First-principles data

AgPtF6 in P-1
functional: r²SCAN
density: 6.35 g/cm³
energy above competing phases: -80 meV/atom
cohesive energy: 3.21 eV/atom

ScSb2S4I in P21/m
functional: r2SCAN+rVV10
volume: 26 Å³ per atom

ordered Ge0.5Si0.5HCl3 in Pmn21
functional: PBE0
computed band gap: 7.5 eV

2H-BaCoO3
functional: r2SCAN+U
lead of parallel spins with both orders on one structure: -0.2 meV per magnetic atom
change of the lead of parallel spins for each 1% more volume: -0.01 meV per magnetic atom
size of the moments with parallel spins over that in the opposed order: 1.00
excess volume of parallel spins over the opposed order: 0.00 %
size of the change in the lead of parallel spins for 1% more volume: 0.01 meV per magnetic atom
size of the change of volume that would bring the two orders level: 16.2 %